DFT results

the L21 ScNi2Ga (110) surface (4.2 Å slab) was studied in HSE12s, where its density of states within about 0.2 eV of the Fermi energy equals 0.469 states/eV per atom.

Within HISS, the Co5Pd (10-10) surface (space group P-3m1) (8.8 Å slab) (remark: doubtful: the cells may be in different spin or electronic states, so their differences needn't come from the stated change) is found to have a density of states within about 0.2 eV of the Fermi energy of 0.164 states/eV per atom, a degree of spin polarisation around EF of 18.50 % and a largest atomic spin magnetic moment of 2.383 μB.

Within WC, the (001) surface of TiMnSb (space group P4/nmm) (6.0 Å film) is found to have a density of states within about 0.2 eV of the Fermi energy of 0.433 states/eV per atom.

Within PBEsol, the CrAu8Ag2 (001) surface (space group P-1) (22.7 Å slab) (remark: not the ground state) is found to have a density of states within about 0.2 eV of the Fermi energy of 0.358 states/eV per atom, a degree of spin polarisation around EF of 17.93 % and a largest atomic spin magnetic moment of 3.659 μB.

Within HSE06, the (100) surface plane of gallium antimonide (GaSb) (space group I-4m2) (13.6 Å slab) is found to have a density of states within about 0.2 eV of the Fermi energy of 0.335 states/eV per atom.

Within PBEsol, hexagonal niobium disilicide is found to have a density of states within about 0.2 eV of the Fermi energy of 0.391 states/eV per atom.

Within r²SCAN, the MoMnFeAl (110) surface (space group F-43m) (8.2 Å slab) (remark: doubtful) is found to have a density of states within about 0.2 eV of the Fermi energy of 0.665 states/eV per atom, a degree of spin polarisation around EF of -4.94 % and a largest atomic spin magnetic moment of 3.580 μB.

the BaNiSn2 (11-20) surface (space group R-3m) (4.3 Å slab) was studied in PBEsol, where its density of states within about 0.2 eV of the Fermi energy equals 0.913 states/eV per atom.

YbNiAl (space group P-62m) was studied in r2SCAN+rVV10, where its density of states within about 0.2 eV of the Fermi energy equals 1.450 states/eV per atom.

the LuFe4Ge2 (100) surface (space group P42/mnm) (10.5 Å slab) was studied in PBEsol, where its density of states within about 0.2 eV of the Fermi energy equals 0.747 states/eV per atom, its degree of spin polarisation around EF equals -9.35 % and its largest atomic spin magnetic moment equals 2.138 μB.

MoPd4 (space group R-3m) was studied in vdW-DF3-opt1, where its density of states within about 0.2 eV of the Fermi energy equals 1.218 states/eV per atom.

Within PBEsol, the (001) surface plane of manganese diantimonide (MnSb2) (space group Pa-3) (6.5 Å slab) is found to have a density of states within about 0.2 eV of the Fermi energy of 0.697 states/eV per atom, a degree of spin polarisation around EF of -43.65 % and a largest atomic spin magnetic moment of 2.668 μB.